Task: estimate the CCSD(T)//ωB97X-D3(BJ) result for the gas-phase DEA reaction AlOBr + e⁻ → AlO + Br⁻ (remark: not checked against measurements).
Answer: 0 K thermochemical limit for the reaction 0.47 eV